{"compound": "monoclinic InGa7As8", "space_group": "Pm, no. 6", "method": "DFT-r2SCAN", "mean distance from the In site to its 4 nearest neighbours [Å]": 2.609}
{"compound": "monoclinic In4P2AsSb", "space_group": "Cm, no. 8", "method": "DFT-PBEsol", "mean distance from the In site to its 4 nearest neighbours [Å]": 2.640}
{"compound": "monoclinic In3As2Sb", "space_group": "Cm, no. 8", "method": "DFT-r2SCAN", "mean distance from the In site to its 4 nearest neighbours [Å]": 2.713}
{"compound": "monoclinic In4Zn3Mg3N8", "space_group": "C2, no. 5", "method": "DFT-r2SCAN", "mean distance from the In site to its 4 nearest neighbours [Å]": 2.200}
{"compound": "monoclinic In2AsP", "space_group": "P2_1/m, no. 11", "method": "DFT-PBE", "mean distance from the In site to its 4 nearest neighbours [Å]": 2.708}
{"compound": "monoclinic In8Te3Se3S2", "space_group": "Pm, no. 6", "method": "PBE+D3(BJ)", "mean distance from the In site to its 4 nearest neighbours [Å]": 2.728}
{"compound": "monoclinic Ga2In2AsPSb2", "space_group": "Pm, no. 6", "method": "DFT-PBE", "mean distance from the In site to its 4 nearest neighbours [Å]": 2.734}
{"compound": "monoclinic AlInSc2O6", "space_group": "Cm, no. 8", "method": "DFT-PBEsol", "mean distance from the In site to its 4 nearest neighbours [Å]": 2.097}